Computed values

Task: estimate the HSE06 on r2SCAN geometries result for β-Ga2O3 (space group C2/m) doped with 3.2×10²¹ cm⁻³ I (5.56% substitution on the O sublattice) (supercell with periodic neutral dopants, site neighbouring 3 Ga with 1 at tetrahedral sites, lattice constants from r2SCAN for the undoped host, no spin-orbit) (remark: not checked against measurements).
Answer: Bloch character of the unfolded band at the Fermi energy 64 %, relative I weight in the band's Fermi-surface states 2.3 % and wavefunction weight of the undoped band on the replaced atom at k_F 3.2 %

Q: What does r2SCAN give for MgZnO2 (Pmc21) with 12.5% of the Mg sites occupied by In (2.6×10²¹ cm⁻³) (ordered alloy, periodically repeated neutral dopants, lattice constants fixed at the undoped r2SCAN values, no SOC) (remark: not checked against measurements)?
A: The Bloch character of the unfolded band at the Fermi energy is 69 %, the relative In weight in the band's Fermi-surface states is 26 % and the wavefunction weight of the undoped band on the replaced atom at k_F is 1.0 %.

Q: What does HSE06 on r2SCAN geometries give for ZnSe:As (F-43m, [As] = 1.4×10²¹ cm⁻³, 6.25% of the Se sublattice) (without spin-orbit coupling, periodic arrangement of neutral dopant atoms, undoped bulk r2SCAN cell dimensions) (remark: not checked against measurements)?
A: The Bloch character of the unfolded band at the Fermi energy is 60 %, the relative As weight in the band's Fermi-surface states is 20 % and the wavefunction weight of the undoped band on the replaced atom at k_F is 5.0 %.

Q: What does HSE06 on r2SCAN geometries give for Zn2SnO4 (P4122) with Ta at 3.1×10²¹ cm⁻³ on 25% of Sn sites (without spin-orbit coupling, periodic arrangement of neutral dopant atoms, undoped bulk r2SCAN cell dimensions) (remark: not checked against measurements)?
A: The Bloch character of the unfolded band at the Fermi energy is 67 %, the relative Ta weight in the band's Fermi-surface states is 16 % and the wavefunction weight of the undoped band on the replaced atom at k_F is 6.1 %.

Q: What does TASK on r2SCAN+rVV10 geometries give for γ-InSe (R3m) with As on 2% of the Se sites (3.4×10²⁰ cm⁻³) (bulk layered crystal, periodic array of neutral dopants, site beside 3 In (in its layer's lower half, along z), at the undoped r2SCAN+rVV10 lattice, site symmetry 3m, no spin-orbit coupling) (remark: not checked against measurements; another form is close in energy, and other methods may prefer it)?
A: The Bloch character of the unfolded band at the Fermi energy is 68 %, the relative As weight in the band's Fermi-surface states is 12 % and the wavefunction weight of the undoped band on the replaced atom at k_F is 1.5 %.

Task: estimate the TASK on r2SCAN geometries result for F-43m InSb containing 9.0×10²⁰ cm⁻³ of S_Sb defects (6.25% of Sb sites) (periodic doping, neutral charge state, lattice vectors held at pristine r2SCAN+rVV10 values, SOC off) (remark: not checked against measurements).
Answer: Bloch character of the unfolded band at the Fermi energy 68 %, relative S weight in the band's Fermi-surface states 5.7 % and wavefunction weight of the undoped band on the replaced atom at k_F 3.3 %